Formula	Symmetry	Functional	Mass density [g/cc]	E_hull (compound itself excluded from the hull) [meV/atom]	Energy of cohesion [eV per atom]	Electronic DOS g(E_F) [per eV per atom]
TcIrAl₃ intermetallic	Cmcm	DFT-r2SCAN	8.94	-12	5.58	0.27